[MN15-L] K₂SrOsO₆ (Fm-3m, no. 225): electron band mass = 0.82 mₑ
[r²SCAN] AuGaS₂ (I-42d, no. 122): electron band mass = 0.08 mₑ
[GGA-PBEsol] Rh₄As₄SeS₃ (R3, no. 146) (remark: doubtful): electron band mass = 0.49 mₑ
[r²SCAN] MoZnInF₆ (P312, no. 149) (remark: doubtful): electron band mass = 0.95 mₑ
[rMS-RPBEl] ordered BaS₀.₂₅Se₀.₇₅ (Pmmm, no. 47) (remark: doubtful): electron band mass = 0.45 mₑ
[r²SCAN-L] Sr₂Ca₂Sb₂S (I4/mmm, no. 139): electron band mass = 0.30 mₑ
[HLE16] Co2P2SeS (P21) (remark: doubtful): electron band mass = 3.45 mₑ
[r²SCAN] K₂CdSiO₄ (I-4, no. 82): electron band mass = 0.47 mₑ
[optB88-vdW] Al₂B₃P₄Sb (R3m, no. 160): electron band mass = 0.37 mₑ
[r²SCAN] Zn₃TeN₄ (I-42m, no. 121): electron band mass = 0.10 mₑ
[GGA-PBEsol] YHfNO₂ (I2₁2₁2₁, no. 24): electron band mass = 0.54 mₑ
[mBJ] RbSnAs (R3m, no. 160): electron band mass = 0.13 mₑ